Calculated properties

stepped Al(100) surface with a single Mn adatom at a close-packed step | transition-state theory on PBEsol with r²SCAN+rVV10's prefactor (remark: the same calculation in r2SCAN+rVV10 missed its lab check on barriers; the adatom is metastable, as it's lower once it enters or rearranges the surface) | rate per path of hopping on the terrace (25 °C) 0.00064 s⁻¹ | rate per path of hopping on the terrace (100 °C) 0.99 s⁻¹ | rate per path of hopping on the terrace (250 °C) 4300 s⁻¹ | rate per path of hopping on the terrace (400 °C) 440000 s⁻¹
a single Sb adatom at a B step (with a triangular microfacet) of Ag(111) | transition-state theory on RPBE with r²SCAN+rVV10's prefactor (remark: the same calculation in r2SCAN+rVV10 missed its lab check on barriers; only a scale, as the barrier is under 3 kT) | rate per path of hopping on the terrace (25 °C) 4.8e+11 s⁻¹ | rate per path of hopping on the terrace (100 °C) 6.2e+11 s⁻¹ | rate per path of hopping on the terrace (250 °C) 8.4e+11 s⁻¹ | rate per path of hopping on the terrace (400 °C) 1e+12 s⁻¹